First-principles data

When an O vacancy in hexagonal lanthanum sesquioxide (charge -1, spin 1/2, on the O site with 6 La at a mean 2.73 Å, about C3v symmetry, nucleus: La with 7 O at 2.31 to 2.75 Å, 3.98 Å from the atom with the most spin, mean of 3 alike) is calculated with DFT-HSE06 (remark: hardly checked against measurements for such a metal; this charge is never the stable one; the defect's images may have set the spin's place; the orbital term is left out, and may be large; the isotropic part lacks core polarization), the ¹³⁹La isotropic hyperfine coupling constant is 14.0 MHz and the anisotropic HF constant b of ¹³⁹La (defined by A∥ = a + 2b) is 0.31 MHz.